compound & space group & functional & E$_{f}$ [eV atom⁻¹] \\
\hline
Ac$_{2}$CrNiO$_{6}$ & I4/mmm & r2SCAN+U & -2.85 \\
LaSeCl & P-62m & PBE & -2.21 \\